Simulation summary

At the DFT-HSE06 level, NbMo₃SSe₇ (P3m1) ((0001) in-plane biaxial strain of +0.8%) shows a density of states within about 0.4 eV of the Fermi level of 0.178 states/eV per atom.
According to DFT (LDA), BeTl₂GeTe₄ (I-42m) (33% unlike-species pairs, I-42m ordering) has a density of states within about 0.4 eV of the Fermi level of 0.327 states/eV per atom.
At the DFT-r2SCAN level, Ga₆AlAsSb₆ (R3m) ((0001) in-plane biaxial strain of -2%) shows a density of states within about 0.4 eV of the Fermi level of 0.035 states/eV per atom, an energy relative to the unstrained cell of 9.557 meV/atom and a mean in-plane stress, positive in tension of -2.754 GPa.
At the DFT-PBEsol level, YAl12 (Fm-3m) shows a density of states within about 0.4 eV of the Fermi level of 0.227 states/eV per atom, an elastic constant C11 of 53.49 GPa, an elastic constant C12 of 53.45 GPa and an elastic constant C44 of 33.90 GPa.